DFT results

V13Ni3 (space group P4/mmm) by SCAN -> density of states within about 0.4 eV of the Fermi level 1.150 states/eV per atom
PtSTe (space group Cm) by PBE+D3(BJ) -> density of states within about 0.4 eV of the Fermi level 0.304 states/eV per atom, energy relative to the P21/m order 17.27 meV/atom
WMo6C7 (space group P-6m2), 4 GPa by DFT (PBE) -> density of states within about 0.4 eV of the Fermi level 0.218 states/eV per atom
K3W4O12 (space group Im-3m), at 8 GPa by r2SCAN meta-GGA -> density of states within about 0.4 eV of the Fermi level 0.168 states/eV per atom
MnFe2Co4Ni5 (space group Pmmm), uniaxial strain ε = +2.4% along [001] by DFT-LDA -> density of states within about 0.4 eV of the Fermi level 1.215 states/eV per atom, spin polarisation near the Fermi level -10.00 %, largest spin moment on one atom 2.595 μB
RuCoNi2Si8 (space group P4mm), -0.5% biaxial strain in the (001) plane by DFT (PBE) -> density of states within about 0.4 eV of the Fermi level 0.297 states/eV per atom, energy relative to the unstrained cell 0.323 meV/atom, mean in-plane stress, positive in tension -0.878 GPa
Mg10TlGa (space group C2), under biaxial strain of -4.5% in the (001) plane, other dimensions fixed by LAK -> density of states within about 0.4 eV of the Fermi level 0.325 states/eV per atom, energy relative to the unstrained cell 30.10 meV/atom, mean in-plane stress, positive in tension -5.451 GPa
TiSSe (space group P-6m2) by r2SCAN+rVV10 -> density of states within about 0.4 eV of the Fermi level 0.243 states/eV per atom
HfTa3O8 (space group Immm), 3 GPa by SCAN -> density of states within about 0.4 eV of the Fermi level 0.303 states/eV per atom
Ti2Pt2GeSi (space group Pmn2_1), uniaxial strain ε = -1% along [010] by DFT (PBEsol) (remark: doubtful: the average over energy may be far from the value at the Fermi level itself, and can even change the other way) -> density of states within about 0.4 eV of the Fermi level 0.453 states/eV per atom
VPt2Si3 (space group Pmc2_1) by r2SCAN meta-GGA -> density of states within about 0.4 eV of the Fermi level 0.327 states/eV per atom
HfVN2 (space group P4/mmm), spins alternating (110) planes by DFT (PBEsol) -> density of states within about 0.4 eV of the Fermi level 0.650 states/eV per atom, largest spin moment on one atom 1.109 μB, energy relative to the ferromagnetic start -11.92 meV per V atom
TiMn2 (space group P6_3/mmc), under biaxial strain of +2% in the (0001) plane, other dimensions fixed by revPBE -> density of states within about 0.4 eV of the Fermi level 1.387 states/eV per atom
simple cubic silicon, initial structure: R-3m by rev-vdW-DF2 -> density of states within about 0.4 eV of the Fermi level 0.449 states/eV per atom, energy relative to the Pm-3m structure 3.89 meV/atom
W3Mo5N8 (space group C2/m) by DFT (PBEsol) -> density of states within about 0.4 eV of the Fermi level 0.444 states/eV per atom, shear modulus (Hill average) 247.4 GPa, Young's modulus (Hill average) 613.6 GPa, Poisson's ratio (Hill average) 0.240, longitudinal speed of sound in a polycrystal 7.743 km/s, transverse speed of sound in a polycrystal 4.529 km/s
CuSe (copper(II) selenide) (space group Cmcm) by PBEsol+D3(BJ) -> density of states within about 0.4 eV of the Fermi level 0.361 states/eV per atom
W2RuFe3 (space group Ama2), biaxially strained by +1% in the (010) plane by WC (remark: doubtful) -> density of states within about 0.4 eV of the Fermi level 1.156 states/eV per atom, spin polarisation near the Fermi level 6.42 %, largest spin moment on one atom 1.248 μB
FeCu3 (space group P4/mmm), biaxially strained by +1.2% in the (001) plane by DFT (PBEsol) -> density of states within about 0.4 eV of the Fermi level 1.052 states/eV per atom, largest spin moment on one atom 2.698 μB, energy relative to the unstrained cell 1.867 meV/atom, mean in-plane stress, positive in tension 1.749 GPa
NbW2C3 (space group P63/mmc) by WC (remark: doubtful) -> density of states within about 0.4 eV of the Fermi level 0.304 states/eV per atom
Zr4Nb2CN5 (space group Pm) by DFT (PBEsol) -> density of states within about 0.4 eV of the Fermi level 0.340 states/eV per atom
Pb3C2Ge (space group P3m1) by DFT-LDA -> density of states within about 0.4 eV of the Fermi level 0.239 states/eV per atom
Zr2TiTaSi8 (space group P2) by DFT (PBE) -> density of states within about 0.4 eV of the Fermi level 0.258 states/eV per atom
Co4Hf4Si7 (space group I4/mmm), biaxially strained by -3% in the (001) plane by r2SCAN meta-GGA -> density of states within about 0.4 eV of the Fermi level 0.416 states/eV per atom, energy relative to the unstrained cell 39.38 meV/atom, mean in-plane stress, positive in tension -16.09 GPa
TiTaAlC (space group P63mc) by r2SCAN meta-GGA -> density of states within about 0.4 eV of the Fermi level 0.319 states/eV per atom
Fe2As (diiron arsenide) (space group P4/nmm) by LAK -> density of states within about 0.4 eV of the Fermi level 0.637 states/eV per atom, largest spin moment on one atom 2.687 μB [measured: ordered moment = 1.28 μB (Cu2Sb type, for Fe, M(I) site)]
Na2MoO3 (space group C2/m) by optB86b-vdW -> density of states within about 0.4 eV of the Fermi level 0.347 states/eV per atom
NiCu3Al8 (space group C2) by optB88-vdW -> density of states within about 0.4 eV of the Fermi level 0.366 states/eV per atom
La3FeAl2O9 (space group Cmmm) by DFT (PBEsol) -> density of states within about 0.4 eV of the Fermi level 0.212 states/eV per atom, spin polarisation near the Fermi level -78.67 %, largest spin moment on one atom 1.163 μB
NiCo2PtAl2 (space group P-4m2) by AM05 -> density of states within about 0.4 eV of the Fermi level 1.130 states/eV per atom, spin polarisation near the Fermi level -63.99 %, largest spin moment on one atom 1.862 μB
Zr10Al6O (space group P-31m), under biaxial strain of -3.6% in the (11-20) plane, other dimensions fixed by DFT (PBE) -> density of states within about 0.4 eV of the Fermi level 0.786 states/eV per atom, mean in-plane stress, positive in tension -10.43 GPa
NbW2MoS8 (space group P3m1), +1% biaxial strain in the (0001) plane by DFT-LDA (remark: doubtful) -> density of states within about 0.4 eV of the Fermi level 0.188 states/eV per atom
HfWN2 (space group P-6) by DFT (PBEsol) -> density of states within about 0.4 eV of the Fermi level 0.152 states/eV per atom